compound; method; remark; result
SiH2OC(CH3)(CHC(CH3)(O)) adsorbed on Si-terminated IrSi(011) (axes b < a < c); optB88-vdW//rev-vdW-DF2; "the same calculation in rev-vdW-DF2 missed its lab check; some starts fell apart, so it may be short-lived"; formation energy w.r.t. CH4(g) + H2O(g) + SiH4(g) + H2(g) 1.54 eV
CHC adsorbed on Si/Ti-terminated Ti5Si3(0001); optB88-vdW//rev-vdW-DF2; "the same calculation in rev-vdW-DF2 missed its lab check; the program warned about an electronic state"; ΔE_form (ref. CH4(g) and H2(g)) 0.90 eV